Calculated properties

An O atom (bonded to 1 In and 2 Ga; 3.73 Å from the defect) at interstitial H (charge -1; as H on metal; nearest metals Zn at 1.6 Å, Zn at 1.7 Å, Zn at 2.9 Å, Zn at 3.1 Å and In at 3.3 Å) in amorphous InGaZnO4 with a low mass density of 5.53 g cm⁻³ was studied in r2SCAN (remark: not checked against measurements; a learned potential made the glass; usually not the lowest form at this charge; without the cell's charged background, about 0.2 eV higher per unit of positive charge; with the core hole its sign may differ), where its O 1s binding energy shift without final-state effects, relative to the O average in the defect-free film equals 0.25 eV and its ΔEB(O 1s, initial state) with respect to the same site in the defect-free cell equals -0.05 eV.
Within ωB97M-V//r2SCAN+rVV10, H2S/GaN(10-10), clean surface (coverage 1.01 per nm², reacted: split into SH (on Ga) and H (on N), 1 S-H bond opened) (remark: not checked against measurements) is found to have a reactive adsorption energy relative to the gas-phase molecule (negative = exothermic) of -2.80 eV.
Hf0.5Zr0.5O2 (polar orthorhombic, No. 29) doped with Ga and Ta on 3.12% and 3.12% of the cation sites respectively (stress-free, one quasi-random Hf15Zr15GaTaO64 cell, single domain, axis 1 the long one and 3 along the polarization as counted from fluorite) was studied in r2SCAN+rVV10, where its piezoelectric tensor component e33 at fixed internal coordinates equals 0.63 C/m², its internal-strain contribution to the piezoelectric constant e33 equals -2.25 C/m² and its C33 (clamped-ion) equals 442 GPa.
W_Ga in Al7GaN8 in Cm, No. 8 (an ordered alloy) was studied in HSE06, where its most positive thermodynamically stable charge state equals 3 e.
Within binary-encounter-Bethe (BEB) theory on Hartree-Fock orbitals with an ωB97M-V threshold, gaseous SiH3(hfac) (name: (hexafluoroacetylacetonato)silane) (remark: not checked against measurements) is found to have a k_ion (Maxwellian electrons, kBT = 2 eV) of 1.3e-16 m³/s, a k_ion (Maxwellian electrons, kBT = 3 eV) of 1.3e-15 m³/s, a k_ion (Maxwellian electrons, kBT = 5 eV) of 1.1e-14 m³/s and a k_ion (Maxwellian electrons, kBT = 10 eV) of 8.1e-14 m³/s.
Within transition-state theory on rev-vdW-DF2//r2SCAN+rVV10, the reaction SiH2I2 → SiH2I* + I* at a full inhibitor layer of butanethiol (bound by BuSH → C4H9S* + ½ H2; 5.6 per nm²), less one molecule per cell, on clean TiN(100) (1.78 nm² cell, gas at 10 Pa) (remark: not checked against measurements; from a constrained structure, not a true saddle; the product can fall back, so it assumes a further step that takes 1 s; the reference layer relaxed to a lower form; the top may be a constrained point on the way into the layer; with estimated vibrations) is found to have a log10 of the net rate per site in s⁻¹ at 250 °C, ignoring competing reactions of -9.9, a log10 of the net rate per site in s⁻¹ at 400 °C, ignoring competing reactions of -10.6 and a log10 of the net rate per site in s⁻¹ at 550 °C, ignoring competing reactions of -11.0.
An S atom (bonded to H and C, and to Co of the surface) of intact adsorbed MeSH on pristine CoSi2(111) terminated by a complete Si–Co–Si triple layer (coverage 0.91 per nm²) was studied in r2SCAN+rVV10, where its S-H bond distance equals 1.36 angstrom, its S-C bond distance equals 1.82 angstrom, its d(S–Co_surf) equals 2.24 angstrom and its z coordinate relative to the highest non-hydrogen atom of the slab without adsorbate equals 1.9 angstrom.
Within TASK on r2SCAN geometries, In-doped Si (Fd-3m, 3.12 at.% substitutional In, 1.5×10²¹ cm⁻³) (periodic array of neutral dopants, at the undoped r2SCAN lattice, no spin-orbit coupling) (remark: not checked against measurements) is found to have a rigid-band EV − EF of the undoped host at the same hole density of 0.445 eV and a rigid-band density of states at the Fermi level of the undoped host at the same hole concentration of 5.7e+21 per eV per cm³.